Simulation summary

At the r2SCAN+rVV10 level, a surface Zn atom (bonded to 3 O, and to N of the adsorbate; 1.5 Å below the adsorbate-free surface's top heavy atom) beside intact adsorbed SiMe3(NMe2) on pristine surface of amorphous InGaZnO₄ (surface coverage 0.86 nm⁻²) (remark: one small patch, and a learned potential made the glass) shows a minimum bond distance r_min(Zn–O) of 1.92 Å, a maximum bond distance r_max(Zn–O) of 2.07 Å and a r(Zn_surf–N_ads) of 2.07 Å.
According to HSE06 hybrid DFT, interstitial hydrogen near the SiO₂/Si(110) heterointerface (3.4 Å into Si from interface 2, 2 Si bonds at q = +1, 1 Si bonds at q = -1) (remark: one site in one model; a metastable level; its depth differs with its charge; this method missed its lab check) has a (0/-1) charge transition level above the VBM of amorphous SiO₂ of 4.45 eV and a conduction band minimum of amorphous SiO₂ minus the (0/-1) charge transition level of 3.03 eV.